Computed values

trigonal hafnium diselenide (P-3m1, #164) (at a (0001) biaxial strain of -1%) was studied in PBE+D3(BJ), where its a-axis length equals 3.678 Å and its cell parameter along the c axis equals 6.089 Å. When unstrained HfSe2 (CdI2 type, P-3m1) is measured, a = 3.744 Å.

Mo_W (next to 2 Ge and 8 Si) in orthorhombic ordered WGe₀.₇₅Si₁.₂₅ (Amm2, #38) (25% Mo-doped) was studied in DFT (PBEsol), where its a-axis length equals 9.168 Å, its lattice constant b equals 4.588 Å, its cell parameter along the c axis equals 7.967 Å, its average of the 10 shortest interatomic distances from the doping site equals 2.641 Å and its relative change in volume per atom equals -0.135 %.

Within DFT (PBE), the (110) facet of L10 CoPt (P4/mmm, #123) (film thickness 9.5 Å) is found to have a magnetic moment of 1.20 μ_B/atom.

Within DFT-LDA, the (001) surface of FeB (Pnma) (4.0 Å film) is found to have a magnetic moment of 0.94 μ_B/atom.

orthorhombic ordered Hf₀.₂₅Zr₀.₇₅O₂ (Pmm2, #25) was studied in HSE06@PBE, where its calculated largest spacing between adjacent energy levels near the Fermi level equals 6.147 eV and its calculated ε(lowest unoccupied) − ε(highest occupied) equals 6.147 eV.

Within DFT (PBE), a film, in (11-20) orientation, of ordered Ba₀.₅Sr₀.₅O (~8 Å thick ({110} of the parent cubic lattice), outermost Ba replaced by Pb) is found to have a mean nearest-neighbour (NN) spacing of 2.326 Å, a z_max − z_min of the atomic positions of 5.643 Å and a substituent–host nearest-neighbor distance in the film of 2.262 Å.

Within DFT (PBEsol), the (11-20) surface of ZnSiP2 (R3m) (7.5 Å film) is found to have a mean nearest-neighbour (NN) spacing of 2.222 Å, a film thickness (nucleus to nucleus) of 6.666 Å and a shortest nearest-neighbor distance of 2.140 Å.

Ga2ScInO6 (R3) was studied in DFT (PBEsol), where its crystallographic density D_x equals 6.029 g cm⁻³, its mean nearest-neighbour (NN) spacing equals 1.976 Å, its a-axis length equals 5.186 Å, its cell parameter along the c axis equals 14.02 Å, its avg. distance from In to its 6 NNs equals 2.196 Å and its avg. distance from Sc to its 6 NNs equals 2.118 Å.

Neutral B_P (site 2 of 4) in trigonal ordered Al₀.₅Ga₀.₅BP₂ (P3m1, #156) (32-atom simulation cell) was studied in r2SCAN meta-GGA (remark: doubtful), where its M_tot per cell equals 0.363 μB and its largest local spin magnetic moment μ_spin equals 0.020 μB.

Within PBEsol+D3(BJ), neutral V_Ga (site 5 of 5) in monoclinic InGa₅N₆ (Cm, #8) (36-atom simulation cell) is found to have a M_tot per cell of 3 μB and a largest local spin magnetic moment μ_spin of 0.231 μB.

Within DFT (PBEsol), the (110) facet of gallium(III) arsenide (film thickness 10.0 Å) is found to have a mean nearest-neighbour (NN) spacing of 2.450 Å, a film thickness (nucleus to nucleus) of 8.521 Å and a shortest nearest-neighbor distance of 2.432 Å.

The (001) facet of monoclinic Al₄GeO₈ (C2/m, #12) (film thickness 22.7 Å) was studied in DFT (PBE), where its ionization potential equals 6.63 eV.

Within PBE+D3(BJ), Cl_S (site 3 of 3) in trigonal ordered In₀.₅Ga₀.₅S₀.₇₅Se₀.₂₅ (P3m1, #156) (site fraction 1/12) is found to have a substitutional energy of 0.57 eV.

Within rSCAN, the (11-20) facet of rhombohedral Al₂NP (R3m, #160) (film thickness 6.9 Å) is found to have an ionization potential of 5.52 eV.

A neutral C interstitial in Ru2CoNi3Al6 (Cmmm) (36-atom cell, from the pure elements) was studied in PET-OMat-S (machine-learned potential), where its energy of formation equals 2.55 eV.

The (11-20) facet of rhombohedral AlIr (R-3m, #166) (film thickness 7.0 Å) was studied in DFT (PBE) (remark: doubtful), where its near-Fermi-level density of states (DOS, window half-width ≈ 0.2 eV) equals 0.661 states/eV per atom.

The (10-11) surface of SrAg4As2 (R-3m) (11.8 Å film) was studied in DFT (PBE), where its mean nearest-neighbour (NN) spacing equals 2.714 Å, its film thickness (nucleus to nucleus) equals 11.22 Å and its shortest nearest-neighbor distance equals 2.587 Å.

Neutral V_C (site 1 of 2) in graphite (carbon) (P6₃/mmc, #194) (48-atom simulation cell) was studied in rev-vdW-DF2 (remark: doubtful), where its M_tot per cell equals 0.484 μB and its largest local spin magnetic moment μ_spin equals 0.077 μB.

The (100) surface of TiO2(B) (C2/m) (17.5 Å film) was studied in MACE-MPA-0 (machine-learned potential), where its γ_surf equals 0.70 J m-2. Measurements on TiO2 (rutile, P42/mnm) find a mean surface energy of 2.2 J/m² (calorimetry).

WMoS2Te2 (P3m1) was studied in DFT-LDA, where its calculated largest spacing between adjacent energy levels near the Fermi level equals 0.423 eV and its calculated ε(lowest unoccupied) − ε(highest occupied) equals 0.423 eV.

Neutral Nᵢ in trigonal ordered In₀.₅Al₀.₅N (P3m1, #156) (36-atom simulation cell) was studied in DFT (PBE), where its M_tot per cell equals 0.997 μB and its largest local spin magnetic moment μ_spin equals 0.401 μB.

Within SevenNet-0 (machine-learned potential), the (11-20) surface of CuPt-ordered In2AsSb (R3m) (11.1 Å film) is found to have a γ_surf of 0.33 J m-2.

Within DFT (PBE), neutral V_Se (next to 3 W) in trigonal NbWSe₂S₂ (P3m1, #156) (24-atom simulation cell) is found to have a near-Fermi-level density of states (DOS, window half-width ≈ 0.4 eV) of 0.438 states/eV per atom.

A 2D sheet of trigonal TiSeTe (P3m1, #156) (5 ML) was studied in DFT-LDA (remark: doubtful), where its work function Φ equals 5.06 eV.